Computed values

According to r2SCAN on HSE06 geometries, H in an interstitial position paired with a Hf atom occupying an Al lattice site in w-AlN (charge +1, spin 1/2, about Cs symmetry, nucleus: N with 3 Al at 1.90 to 1.92 Å and 1 Hf at 2.06 Å, 2.19 Å from the atom with the most spin) (remark: this charge is never the stable one; in a test radical the isotropic part was over 25% off the all-electron value) has an isotropic part of the nitrogen-14 hyperfine tensor of 8.09 MHz and a ¹⁴N anisotropic hyperfine constant b (A∥ = a + 2b) of 3.06 MHz.